wurtzite GaN [#186], Pb-for-Ga substitution, defects of charge +1 at 1×10²⁰ cm⁻³, no scattering by free electrons or holes, mean over crystal directions
functional: r2SCAN + T-matrix and Boltzmann transport
remark: this method missed its lab check on dopants that give free carriers
lattice thermal conductivity at 300 K with defect scattering from the mass difference only: 105 W m-1 K-1

OSG (SiCOH) with one methyl group per three Si atoms (modeled as Si30C10O55H30), one CO molecule, most favorable site in one cell, center to nearest glass atom 2.58 Å before insertion, shortest contact after insertion 2.69 Å for C–H, no thermal motion
functional: r2SCAN+rVV10
remark: the glass is a bond-switching model
rigid-host harmonic ω_max of the guest: 2170 cm-1
ω_harm of the guest (2nd highest mode, fixed host): 150 cm-1
3rd highest guest harmonic frequency in the frozen-host approximation: 120 cm-1
ω_harm of the guest (4th highest mode, fixed host): 90 cm-1
ω_harm of the guest (5th highest mode, fixed host): 70 cm-1

adlayer of Me-amd on Ru/Si-terminated CsCl-type RuSi(110), 1.7 nm² cell, Me-amd: N,N'-dimethylacetamidinate
functional: rev-vdW-DF2
work function at an adsorbate density of 2.4 nm⁻²: 3.00 eV
mean net charge per adsorbate from Bader analysis, coverage 2.4 per nm²: -0.51 e
work function at an adsorbate density of 2.9 nm⁻²: 2.73 eV
mean net charge per adsorbate from Bader analysis, coverage 2.9 per nm²: -0.56 e
work function at an adsorbate density of 3.5 nm⁻²: 2.35 eV
mean net charge per adsorbate from Bader analysis, coverage 3.5 per nm²: -0.73 e

*(CH3)3CN → *CH3C(CH2)(CH3)N + *H over Mo(321)
functional: rev-vdW-DF2
remark: not checked against measurements
surface reaction energy ΔE, each adsorbate in its own cell: -0.69 eV

V_O + N near the interface of a-SiO2 on a-InGaZnO4 (model 2), 1.2 Å into the a-InGaZnO4 from interface 1
functional: HSE06
remark: one site in one model; shallow levels aren't counted
equilibrium charge state for EF = E_VBM of a-InGaZnO4: 3 e
stable charge state at the CBM of amorphous InGaZnO4: 0.00 e

ZnGaInO4 [#10], missing Ga atom, Ga and Zn ordered in rows, charge -2, spin 1/2, about Cs symmetry, nucleus: O with 2 Zn at 1.97 Å and 1 Ga at 2.15 Å, with the most spin
functional: HSE06
remark: this charge is never the stable one; a lower, rearranged state exists; the state is in doubt
p-orbital spin population in the atom's PAW sphere: 0.694 electrons

ligand-exchange equilibrium [RuOF3(OH)(H2O)] + HF ⇌ [RuOF4(H2O)] + H2O in water
functional: PBE0-D3(BJ)/SMD//B3LYP-D4 with no outer waters
remark: not checked against measurements, and ωB97M-V/SMD's mean absolute error on binding constants is 8.1 log units
decadic logarithm of Keq at 25 °C: -4.5

a-In–Ga–Zn–O with cation ratio In:Ga:Zn = 1:3:2, O atom (bonded to 3 Ga and 1 Zn; 3.16 Å from the defect) at an O vacancy (charge +2; the missing O was bonded to 3 Ga; nearest metals Ga at 1.9 Å, Ga at 1.9 Å, Ga at 2.4 Å, Zn at 2.7 Å and Zn at 3.1 Å)
functional: r²SCAN
remark: such values missed their lab check; a learned potential made the glass
C_Q (e²qQ/h) of ¹⁷O: 1.21 MHz
quadrupolar asymmetry: 0.73

Sn at the Se site of monolayer SnSe in its puckered, phosphorene-type phase (free-standing)
functional: r2SCAN+rVV10
remark: not checked against measurements
formation energy when neutral (from α-Sn and solid Se): 2.40 eV
formation energy at q = 0 under tin-rich conditions: 1.74 eV
formation energy at q = 0 under selenium-rich conditions: 3.05 eV

gaseous SnCl4(OMe2)⁺, doublet, in loosely held pieces, cation of: tetrachloro(dimethyl ether)tin
functional: ωB97X-D3(BJ)
closest Sn-Cl distance: 2.245 Å
R_Sn–O: 4.145 Å

amorphous oxide of In and Ga in the atomic ratio 3:1, O atom (neighbours In at 2.02 Å (which has 6 O), In at 2.04 Å (5 O), In at 2.06 Å (4 O); 2.4 Å from the defect) at interstitial H (charge -1; as H on metal; nearest metals In at 1.9 Å, In at 2.0 Å, In at 3.2 Å, In at 3.4 Å and In at 3.5 Å)
functional: LAK on r2SCAN geometries
remark: such values missed their lab check; a learned potential made the glass; usually not the lowest form at this charge
C_Q (e²qQ/h) of ¹⁷O: 5.20 MHz
quadrupolar asymmetry: 0.44

bare Mo(110) surface relative to amorphous SiO2 with 4.1 OH nm⁻², initial uptake of MoCl5 after the inhibitor pinacolborane (100 Pa; a full layer wherever it stays), 10 Pa precursor partial pressure
functional: transition-state theory on optB88-vdW//r2SCAN+rVV10 (no better than guessing on published processes)
remark: r2SCAN+rVV10 missed its lab check on sticking probabilities; first steps on ideal surfaces, not a film's selectivity; one patch of a glass that a learned potential made; the limits are for a further step that takes 1 s or no time; the slab has a lower form; this approach missed its lab check on selectivity; uptake on Mo(110) is rough; uptake on SiO2 is rough
lower bound on log10 of the ratio of uptake rates, Mo(110) to SiO2, at 400 °C: -3.7
lower bound on log10 of the ratio of uptake rates, Mo(110) to SiO2, at 550 °C: -5.6
upper limit of log10 of the uptake rate on Mo(110) over that on SiO2 at 400 °C: 0.4
upper limit of log10 of the uptake rate on Mo(110) over that on SiO2 at 550 °C: -2.7

antipolar orthorhombic (Pbca) HfO2 with Y on 6.25% of the cation sites, Sc on 6.25% of the cation sites and compensating vacancies on 3.12% of the O sites, stress-free, one quasi-random Hf28Y2Sc2O62 cell
functional: PBEsol
remark: not checked against measurements
ΔE vs. Pca2_1: -5.6 meV per formula unit

ligand exchange [Hf(OH)4(H2O)2] + HSO3⁻ + H⁺ → [Hf(SO3)(OH)2(H2O)3] + H2O in water, ligand, in any protonation state: sulfite
functional: PBE0-D3(BJ)/SMD//B3LYP-D4 with 12 explicit outer waters
remark: not checked against measurements, and ωB97M-V/SMD's mean absolute error on binding constants is 1.8 log units
decadic logarithm of Keq at 25 °C: 7.2

bare W(110) surface, H2 adsorbed on a full inhibitor layer of acetylacetone (enol) (bound by Hacac → C5H7O2* + ½ H2; 2.7 per nm²), 1.48 nm² of surface per supercell
functional: rev-vdW-DF2//r2SCAN+rVV10
remark: r2SCAN+rVV10 missed its lab check on layers' densities and losses
molecular ΔE_ads (negative for binding): -0.05 eV

monoclinic ZrO2, Co-for-Zr substitution, ground-state configuration in each charge state
functional: HSE06
remark: the supercell may bias an open shell's anisotropy; not checked against measurements
formation energy shift per percent of tensile biaxial (001) strain, q = -2, at EF = EV: -82 meV/%
strain coefficient of the formation energy for uniaxial stress along [100], tension positive, charge state q = -2, EF = VBM: -79 meV/%

gas-phase ion-pair formation e⁻ + MeCpH → C5H5⁺ (SMILES [C]1=CC=CC1) + CH3⁻ + e⁻, parent molecule: 1-methylcyclopentadiene
functional: r2SCAN-D4//ωB97X-D3(BJ)
remark: not checked against measurements; a ground state's spin is unsure
reaction threshold energy from thermochemistry at 0 K: 12.79 eV

clean (001) surface of C54-type TiSi2, tetrakis(dimethylamido)hafnium adsorbed on a full inhibitor layer of 3-hexyne (bound by hexyne → C6H9* + H*; 2.6 per nm²), less one molecule per cell,, 1.57 nm² of surface per supercell
functional: rev-vdW-DF2//r2SCAN+rVV10
remark: not checked against measurements; the slab has a lower form
molecular ΔE_ads (negative for binding): -1.64 eV

alpha-quartz SiO2 [#154], missing Si atom, overall spin moment 1 μB when the defect charge is -3, 0 μB when it is -4, metastable arrangement when it is -4
functional: DD-r2SCAN
remark: an unsure charge correction; one vibration describes it poorly; such values missed their lab check
mean number of phonons emitted (Huang–Rhys factor) on relaxing in charge state -3 from the charge -4 geometry: 61
ħω_eff, charge state q = -3, along the -3/-4 configuration coordinate: 19 meV
mean number of phonons emitted (Huang–Rhys factor) on relaxing in charge state -4 from the charge -3 geometry: 52
ħω_eff, charge state q = -4, along the -3/-4 configuration coordinate: 36 meV
spectral width of the emission at T = 0 K (e⁻ capture, initial q = -3): 0.51 eV

α-AlF3(01-12) with a single AlF3 ad-unit, reaction Al(hfac)* + 2 F* → AlF2(hfac)(g) at the added Al atom (originally bonded to 5 F), periodic surface cell, 1.92 nm² in area
functional: ωB97M-V//r2SCAN+rVV10
remark: not checked against measurements; a state may be metastable
energy change on desorption of the etch product: 3.03 eV

EtOH adsorbed on fluorinated bixbyite In2O3(111), with 3.4 bridging F per nm², 0.56 intact molecules per nm²
functional: r2SCAN+rVV10
E_def(surface): 0.20 eV
distortion energy of the adsorbate, E_dist,ads: 0.07 eV
interaction energy between the deformed adsorbate and the deformed surface: -1.70 eV
nonlocal dispersion component of E_ads: -0.26 eV

isolated Ni adatom on 2 ML of pseudomorphic Ni on Cu(100)
functional: PBEsol
remark: the added element's arrangement is assumed
minimum adatom–Ni distance in the ground-state adsorption geometry: 2.30 Å
had at the global-minimum site (zero at the clean surface's outermost atom): 1.43 Å
Bader charge in the most favourable adsorption site: 0.01 e
abs(μ_spin) on the adatom (Hirshfeld, lowest site): 0.84 Bohr magnetons

TiZrPb2O6 [#160], Mo-for-Pb substitution, substitutional 3a site bonded to 9 O, mean bond length at the site 2.77 Å, chemical-potential limit that minimises the formation energy, μ_Mo − μ_Mo(elemental) = -1.9 eV, μ_Pb − μ_Pb(elemental) = 0 eV
functional: r2SCAN with HSE06 band edges
remark: a lower state may be missing; not checked against measurements
E_f(q = +4, EF = E_VBM): -5.31 eV
E_f(q = +3, EF = E_VBM): -3.46 eV
E_f(q = +2, EF = E_VBM): -1.36 eV
E_f(q = +1, EF = E_VBM): 1.07 eV
E_f(q = 0, EF = E_VBM): 4.28 eV
E_f(q = -1, EF = E_VBM): 7.06 eV

charge-compensated Ho-doped tetragonal Hf0.5Zr0.5O2 (P42/nmc) with Ho on 6.25% of cation sites and vacancies on 1.56% of O sites, fully relaxed, single Hf15Zr15Ho2O63 SQS
functional: r2SCAN+rVV10
crystal density: 8.367 g/cm³
effective phonon frequency of the polar modes: 201 cm-1

amorphous oxide of Ga and Zn in the atomic ratio 5:1, O atom (bonded to 3 Ga; 2.96 Å from the defect) at interstitial H (charge -1; as a hydroxyl; nearest metals Ga at 2.4 Å, Ga at 2.6 Å, Ga at 2.6 Å, Ga at 2.8 Å and Zn at 2.8 Å)
functional: r²SCAN
remark: not checked against measurements; a learned potential made the glass; it may ionize in a larger cell; metals trap two of the electrons, and in HSE06 such forms are almost never as stable as charge +1; includes a lasting rearrangement of the glass; without the cell's charged background, about 0.2 eV higher per unit of positive charge; with the core hole its sign may differ
initial-state ΔBE(O 1s) vs. the O mean in the defect-free film: -0.09 eV
O 1s binding energy shift in the initial-state approximation, relative to the same atom without the defect: -0.48 eV

Si-doped antipolar orthorhombic Pbca Hf0.5Zr0.5O2 with 6.25% of the cation sites occupied by Si, epitaxially strained to the (001) plane of the polar phase at +1% biaxial strain, in its own lowest-energy orientation, single Hf15Zr15Si2O64 SQS
functional: r2SCAN+rVV10
effective number of nearest neighbors of Si: 4.3
average first-shell bond length of Si: 1.723 Å
effective number of nearest neighbors of Hf: 6.7
average first-shell bond length of Hf: 2.142 Å
effective number of nearest neighbors of Zr: 6.7
average first-shell bond length of Zr: 2.152 Å

the product complex of the gas-phase protolysis MoH2Cp2 + N2H4 → MoH(NH2NH)Cp2 + H2, singlet
functional: ωB97M-V//ωB97X-D3(BJ)
remark: not checked against measurements
ΔH_298 with respect to the isolated reactants: 158.5 kJ/mol

aqueous [Pd(H2O)4]²⁺, square planar, singlet
functional: B3LYP-D4/C-PCM with no outer waters
bond length r(O-H) at the H bearing the most positive charge: 0.976 Å
vibrational ZPE: 270.7 kJ/mol
harmonic Pd–ligand symmetric stretching frequency: 446 cm-1
coordination number of palladium: 4

alpha-Al2O3 [#167], complex of a missing Al atom and a F-for-O substitution, ground-state configuration in each charge state
functional: HSE06
remark: the supercell may bias an open shell's anisotropy; not checked against measurements
Fermi level above EV at which the stable charge state changes between 0 and -1, for a hydrostatic volume change of -1.5%: 1.549 eV
Fermi level above EV at which the stable charge state changes between 0 and -1, for a hydrostatic volume change of +1.5%: 1.554 eV
(0/-1) charge transition level above the VBM at -2% biaxial strain in the (001) plane: 1.481 eV
(0/-1) charge transition level above the VBM at +2% biaxial strain in the (001) plane: 1.399 eV
(0/-1) charge transition level above the VBM at -1% strain under uniaxial stress along [100], most favorable defect orientation: 1.552 eV
(0/-1) charge transition level above the VBM at +1% strain under uniaxial stress along [100], most favorable defect orientation: 1.538 eV

Al3Zr4 [#191], 0.2 at% Zr above stoichiometry
functional: r2SCAN + transition-state theory with r2SCAN vibrations
remark: this method missed its lab check on diffusion in compounds; leaves out a mechanism that could be faster; a lower path may exist
activation energy for net-transport (non-tracer) diffusion of Al along the c axis at 300 °C: 6.34 eV
log10 D_Al (cm²/s) at 100 °C, ∥ c, net transport, not tracer: -81.7
log10 D_Al (cm²/s) at 300 °C, ∥ c, net transport, not tracer: -51.8
log10 D_Al (cm²/s) at 400 °C, ∥ c, net transport, not tracer: -43.5
D0,c(Al), net-transport diffusivity, not tracer: 10000 cm²/s
ΔV* for Al diffusion ∥ c (net transport, not tracer): 0.51 atomic volumes

cubic InP [#216], phosphorus–indium divacancy, charge 0, atom: P with 3 In at 2.52 to 2.54 Å, 2.2 Å from the defect
functional: HSE06 ΔSCF on r2SCAN geometries
remark: such values missed their lab check, which had only other elements; one k-point can split like atoms by about 0.3 eV
P 2p binding energy shift with respect to the pristine bulk: -0.65 eV

gaseous V(iPr)Cl3, name: trichloro(isopropyl)vanadium
functional: binary-encounter-Bethe (BEB) theory on Hartree-Fock orbitals with an ωB97M-V threshold
remark: not checked against measurements; Hartree-Fock's electronic state may differ from DFT's
electron-impact ionization rate constant (Maxwellian EEDF, Te = 2 eV): 5.6e-16 m³/s
electron-impact ionization rate constant (Maxwellian EEDF, Te = 3 eV): 4.2e-15 m³/s
electron-impact ionization rate constant (Maxwellian EEDF, Te = 5 eV): 2.7e-14 m³/s
electron-impact ionization rate constant (Maxwellian EEDF, Te = 10 eV): 1.4e-13 m³/s